## Cd2P3Cl [C2/c], at 300 K
r2SCAN results
cubic forces at classical thermal displacements percent of harmonic: 17
four phonon percent of heat carrying phonons scattering: 23
tunnelling percent of conductivity: 6

## BaAl2O4 [P6322], electrons
HSE06+SOC results
Seebeck coefficient at 900 K (doping 1e+18 per cm³): -535 μV/K
Seebeck coefficient at 900 K (doping 1e+19 per cm³): -338 μV/K
Seebeck coefficient at 900 K (doping 1e+20 per cm³): -157 μV/K

## Sn2AgYSe4 [P2/m], electrons
r2SCAN+SOC results
remark: The undoped crystal's own electrons and holes change the coefficient by 10 μV/K or more up to 10¹⁸ per cm³ at 600 K and up to 10¹⁹ at 900 K, and the second set's often at heavier doping and lower temperature too. Those values, of which some even have their sign reversed, hang on the gap, and on giving electrons and holes the same relaxation time. r2SCAN usually makes a gap too narrow. HSE06 gives these bands a gap of 0.90 eV
Seebeck coefficient at 900 K (doping 1e+18 per cm³): 16 μV/K
Seebeck coefficient at 900 K (doping 1e+19 per cm³): -368 μV/K
Seebeck coefficient at 900 K (doping 1e+20 per cm³): -313 μV/K
Seebeck coefficient at 900 K (doping 1e+21 per cm³): -139 μV/K

## Ga8Ag3Er3 [Immm]
r2SCAN results
rms displacement at 298 K (Ga, a): 0.086 Å
rms displacement at 298 K (Ga, b): 0.090 Å
rms displacement at 298 K (Ga, c): 0.102 Å

## Ge3F8 [P21/c], electrons
HSE06+SOC results
Seebeck coefficient at 900 K (doping 1e+18 per cm³): -729 μV/K
Seebeck coefficient at 900 K (doping 1e+19 per cm³): -531 μV/K
Seebeck coefficient at 900 K (doping 1e+20 per cm³): -333 μV/K
Seebeck coefficient at 900 K (doping 1e+21 per cm³): -137 μV/K

## Ag3P11 [Cm], at 300 K
r2SCAN results
lattice thermal conductivity within one 100 nm grain (a): 1.4 W/(m K)
lattice thermal conductivity within one 100 nm grain (b): 1.1 W/(m K)
lattice thermal conductivity within one 100 nm grain (c): 0.92 W/(m K)

## Au2BaO4 [I41/a], holes
r2SCAN+SOC results
remark: The holes are so heavy that they may hop rather than move in bands, which the calculation assumes
Seebeck coefficient at 600 K (doping 1e+18 per cm³): 827 μV/K
Seebeck coefficient at 600 K (doping 1e+19 per cm³): 628 μV/K
Seebeck coefficient at 600 K (doping 1e+20 per cm³): 431 μV/K
Seebeck coefficient at 600 K (doping 1e+21 per cm³): 239 μV/K

## FeBaN3 [Cmcm]
r2SCAN results
remark: has imaginary modes; without LO-TO splitting
highest zone-center phonon: 1559 cm⁻¹

## AuInSe2 [I-42m]
r2SCAN+rVV10 results
mean on site force constant (Au): 122 N/m
mean on site force constant (In): 118 N/m
mean on site force constant (Se): 130 N/m

## RbGeBr3 [Pna21]
r2SCAN+rVV10 results
rms displacement along one axis at 298 K (Rb): 0.212 Å
rms displacement along one axis at 298 K (Ge): 0.158 Å
rms displacement along one axis at 298 K (Br): 0.201 Å

## AlInCaS4 [Cmcm], at 300 K
r2SCAN results
median free path (heat carriers): 34 nm
median speed (heat carriers): 2.5 km/s
median lifetime (heat carriers): 14 ps

## kesterite ZnCu2GeSe4
r2SCAN results
rms displacement along one axis at 0 K (Cu): 0.053 Å
rms displacement along one axis at 0 K (Zn): 0.049 Å
rms displacement along one axis at 0 K (Ge): 0.041 Å
rms displacement along one axis at 0 K (Se): 0.042 Å

## CrSnSe3 [P21/m]
r2SCAN+rVV10 results
rms displacement at 298 K (Cr, a): 0.081 Å
rms displacement at 298 K (Cr, b): 0.083 Å
rms displacement at 298 K (Cr, c): 0.098 Å
rms displacement at 298 K (Sn, a): 0.097 Å
rms displacement at 298 K (Sn, b): 0.106 Å
rms displacement at 298 K (Sn, c): 0.121 Å

## WLu6O12 [R-3], at 300 K
r2SCAN results
cubic forces at classical thermal displacements percent of harmonic: 15
four phonon percent of heat carrying phonons scattering: 14
tunnelling percent of conductivity: 12

## LiB6C [Amm2]
r2SCAN results
rms displacement at 298 K (C, a): 0.049 Å
rms displacement at 298 K (C, b): 0.066 Å
rms displacement at 298 K (C, c): 0.049 Å

## ReBa2NaO6 [Fm-3m], electrons
r2SCAN+SOC results
Seebeck coefficient at 600 K (doping 1e+18 per cm³): -697 μV/K
Seebeck coefficient at 600 K (doping 1e+19 per cm³): -499 μV/K
Seebeck coefficient at 600 K (doping 1e+20 per cm³): -303 μV/K
Seebeck coefficient at 600 K (doping 1e+21 per cm³): -123 μV/K

## CuInZrSe2S [Cmcm]
r2SCAN+SOC results
remark: The undoped crystal's own electrons and holes change the coefficient by 10 μV/K or more up to 10¹⁸ per cm³ at 600 K and up to 10¹⁹ at 900 K, and the second set's often at heavier doping and lower temperature too. Those values hang on the gap, and on giving electrons and holes the same relaxation time. r2SCAN usually makes a gap too narrow. HSE06 gives these bands a gap of 0.79 eV
undoped conductivity over relaxation time (300 K): 0.00039 ×10¹⁸ per Ω m s
undoped conductivity over relaxation time (600 K): 0.083 ×10¹⁸ per Ω m s
undoped conductivity over relaxation time (900 K): 0.66 ×10¹⁸ per Ω m s

## Al2ZnB28 [P1]
HSE06+SOC results
undoped conductivity over relaxation time (best conducting, 600 K): 5.9e-05 ×10¹⁸ per Ω m s
undoped conductivity over relaxation time (best conducting, 900 K): 0.0057 ×10¹⁸ per Ω m s
undoped conductivity over relaxation time (second, 600 K): 4e-05 ×10¹⁸ per Ω m s
undoped conductivity over relaxation time (second, 900 K): 0.0038 ×10¹⁸ per Ω m s
undoped conductivity over relaxation time (third, 600 K): 2.1e-05 ×10¹⁸ per Ω m s
undoped conductivity over relaxation time (third, 900 K): 0.0022 ×10¹⁸ per Ω m s

## VBaF7 [P21/m]
r2SCAN results
mean on site force constant (Ba): 94 N/m
mean on site force constant (V): 607 N/m
mean on site force constant (F): 144 N/m

## cubic Ca2Si, at 300 K
r2SCAN results
lattice thermal conductivity: 8.9 W/(m K)
isotopically pure lattice thermal conductivity: 9.2 W/(m K)
lattice thermal conductivity in 100 nm grains: 5.9 W/(m K)
lattice thermal diffusivity: 7.0 mm²/s
isochoric heat capacity: 1.27 MJ/(m³ K)
heat capacity weighted anharmonic linewidth percent of frequency: 2.1

## Nb3Si2 [P4/mbm], at 300 K
r2SCAN results
cubic forces at classical thermal displacements percent of harmonic: 12
four phonon percent of heat carrying phonons scattering: 5
tunnelling percent of conductivity: 1

## AlSiSe [R-3m], at 300 K
r2SCAN+rVV10 results
median speed (heat carriers along the worst direction): 1.6 km/s
median lifetime (heat carriers along the worst direction): 80 ps

## Bi2FeAlO6 [R3]
r2SCAN+U and HSE06 results
largest shear thickness coupling k2: 54.1 %
largest clamped film e31f: 6.75 C/m²
largest harvesting figure: 49.6 GPa

## 4H-SiC [P63mc]
r2SCAN results
percent change of axes for 1 percent of volume (a): 0.33
percent change of axes for 1 percent of volume (c): 0.33